Compound; Space group; Theory; Electron mass (along a) [m_e]; Electron mass (along b) [m_e]
Sr₆TiRu₂O₁₂; C2/m, no. 12; r²SCAN; 0.75; 0.75